[B3PW91] MgAl2SiO6 [P-3m1]: theoretical direct gap E_g,dir = 3.552 eV, optical transition energy (median) = 14.54 eV
[DFT (r2SCAN)] LuCoGa5 [P4/mmm], -1.6% strain applied along the [110] axis: average volume per atom = 16.3 Å³ per atom
[DFT-LDA] Ni3In [Pm-3m]: density of states within about 0.2 eV of the Fermi energy = 1.074 states/eV per atom, average band velocity magnitude at E_F = 2.286 10⁵ m/s, spin polarization ratio near the Fermi energy = -41.70 %, largest single-site spin moment (m_max) = 0.209 μB
[PBEsol+SOC] RhAgP2O8 [C2/m]: magnetic moment per atom = 0.03 μB/atom
[MACE-MPA-0 (machine-learned potential)] CdHfNbC [P2/m]: K_0 = 120 GPa
[r2SCAN0] ordered Mg0.5Zn0.375Cd0.125Se [C2]: theoretical direct gap E_g,dir = 3.849 eV
[PBEsol+DMFT] IrNi3Cu4 [Cmm2]: long-time d-shell moment in the paramagnet (maximum over sites) = 0.450 μB, highest instantaneous on-site magnetic moment of the d electrons = 1.030 μB, effective mass enhancement = 1.732
[vdW-DF] kesterite-type Cu2ZnGeTe4, +1% strain applied along the [001] axis: average volume per atom = 30.9 Å³ per atom
[DFT (r2SCAN)] Cu6Ge [R-3m]: average volume per atom = 12.0 Å³ per atom
[DFT (PBEsol)] Cs3TaSe3Te [Cmc2_1]: E_form = -1.04 eV/atom
[DFT-LDA] beta-MoB [Cmcm], (100) in-plane biaxial strain of +0.5%: density of states within about 0.2 eV of the Fermi energy = 0.465 states/eV per atom, average band velocity magnitude at E_F = 5.629 10⁵ m/s
[DD-r2SCANH] COSe [R3m]: theoretical band gap = 7.43 eV
[DFT (PBEsol)] CoCN2 [P6_3/mmc]: average volume per atom = 8.6 Å³ per atom
[DFT (r2SCAN)] VMo3S7Se [P3m1] (remark: doubtful: it includes the strain energy of another functional's geometry): E_form = -0.98 eV/atom
[DFT (r2SCAN)] Mo4Mn5CrNi2 [C2/m]: K_0 = 292 GPa
[AM05] Lu2FeIn [P4/mmm], fixed Sc2FeIn cell: density of states within about 0.2 eV of the Fermi energy = 0.486 states/eV per atom, average band velocity magnitude at E_F = 4.139 10⁵ m/s